Y2CoPtB [P4/mmm]
functional: MACE-MPA-0 (machine-learned potential)
G_H: 36.07 GPa
Hill-averaged Young's modulus: 96.82 GPa
elastic stiffness constant C11: 189.6 GPa
elastic stiffness constant C12: 52.67 GPa
elastic stiffness constant C13: 46.92 GPa
elastic stiffness constant C33: 254.7 GPa

BaAl2Se2Te2 [Cccm, No. 66]
functional: PET-OMAD-S (machine-learned potential)
G_H: 13.10 GPa
Hill-averaged Young's modulus: 33.34 GPa
Poisson's ratio ν_H in the Hill approximation: 0.272
polycrystalline P-wave velocity: 3.030 km/s
transverse acoustic velocity v_T in polycrystalline form: 1.696 km/s
θ_D from elastic constants: 178.0 K

SrMgCdH6 [P312, No. 149]
functional: PET-OMat-S+D3(BJ) (machine-learned potential)
G_H: 17.47 GPa
Hill-averaged Young's modulus: 45.51 GPa
Γ-point frequency of the computational cell's topmost phonon branch: 1311 cm-1
Poisson's ratio ν_H in the Hill approximation: 0.302
polycrystalline P-wave velocity: 4.377 km/s
transverse acoustic velocity v_T in polycrystalline form: 2.330 km/s

BaMgPd2Al2 [P-3m1, No. 164]
functional: PET-MAD-S 1.6 (machine-learned potential)
G_H: 27.52 GPa
Hill-averaged Young's modulus: 71.48 GPa
elastic stiffness constant C11: 119.5 GPa
elastic stiffness constant C12: 49.18 GPa
elastic stiffness constant C13: 31.29 GPa
elastic stiffness constant C33: 84.00 GPa

K4Ca2Cd2BiSb3 [Fmm2, No. 42]
functional: PET-MAD-S 1.6 (machine-learned potential)
G_H: 13.44 GPa
Hill-averaged Young's modulus: 33.30 GPa
Γ-point frequency of the computational cell's topmost phonon branch: 207.4 cm-1
ΔH_mix relative to K2CaCdSb2 (P-4m2) and K2CaCdBi2 (P-4m2): -1.204 meV/atom
Poisson's ratio ν_H in the Hill approximation: 0.239
polycrystalline P-wave velocity: 3.099 km/s

CaIn2As2 [R-3m]
functional: GGA-PBEsol
G_H: 30.37 GPa
Hill-averaged Young's modulus: 76.05 GPa
elastic stiffness constant C11: 98.66 GPa
elastic stiffness constant C12: 25.03 GPa
elastic stiffness constant C13: 30.81 GPa
elastic stiffness constant C33: 89.79 GPa

Hf4AlSnC2 [P-6m2, No. 187]
functional: PET-OMAD-S (machine-learned potential)
G_H: 86.22 GPa
Hill-averaged Young's modulus: 212.1 GPa
elastic stiffness constant C11: 245.3 GPa
elastic stiffness constant C12: 74.01 GPa
elastic stiffness constant C13: 75.65 GPa
elastic stiffness constant C33: 237.4 GPa

PbAg2Se2 [P-3m1, No. 164]
functional: BLYP
G_H: 14.21 GPa
Hill-averaged Young's modulus: 38.28 GPa
elastic stiffness constant C11: 61.32 GPa
elastic stiffness constant C12: 30.00 GPa
elastic stiffness constant C13: 31.50 GPa